Computed values

Task: estimate the r2SCAN result for Mg6SSe5 (space group C2/m).
Answer: m_h* (harmonic average over directions) 0.425 m_0

Q: What does PBEsol give for NbCaB4 (space group P6/mmm)?
A: The electronic density of states near the Fermi level (within about 0.2 eV) is 0.320 states/eV per atom, the Voigt–Reuss–Hill shear modulus is 190.3 GPa, the aggregate Young's modulus Y (VRH) is 430.7 GPa, the elastic stiffness c11 is 511.2 GPa, the elastic stiffness c12 is 52.41 GPa and the elastic stiffness c13 is 69.51 GPa.

Task: estimate the HSE06 result for Ag3ScAs2O8 (space group C2/m) (P = 6 GPa).
Answer: unit-cell edge length a 8.959 Å, b lattice parameter 5.647 Å, lattice parameter c 7.096 Å, crystallographic density D_x 5.992 g/cm3, mean NN distance 1.819 Å and d_min(Sc–first shell) 2.082 Å

Task: estimate the r2SCAN result for Hf2InB2 (space group Cmmm) (on the lattice of Ti2InB2).
Answer: electronic density of states near the Fermi level (within about 0.2 eV) 0.262 states/eV per atom, orientationally averaged unscreened plasma frequency 4.731 eV and ρ_0λ averaged over transport directions 14.96 10⁻¹⁶ Ω m²

Q: What does SG4 give for AlZn3La2 (space group Cm) (fixed Y2Zn3Al cell)?
A: The electronic density of states near the Fermi level (within about 0.2 eV) is 0.658 states/eV per atom.

Task: estimate the HSE06+BSE result for GaNbO4 (space group F-43m) (+1.5% uniaxial strain along [110]).
Answer: electron–hole binding energy of the lowest direct excitonic state 2.567 eV, lowest dipole-allowed exciton energy 4.263 eV and refractive index n at 589 nm with electron-hole interaction 1.677

Task: estimate the HSEsol result for HgNa2Te2 (space group I4/mmm).
Answer: calculated band gap 1.55 eV

Q: What does r2SCAN give for VSr3AsO8 (space group R3m)?
A: The average high-frequency dielectric constant is 3.373, the zero-frequency electronic refractive index (directional average) is 1.837 and the refractive index difference n_e − n_o is 0.014.